{"compound": "rhombohedral Hf₃PaNa₄S₈", "space_group": "R3̄m, No. 166", "method": "DFT-r2SCAN", "net magnetic moment μ [μ_B/atom]": 0.00}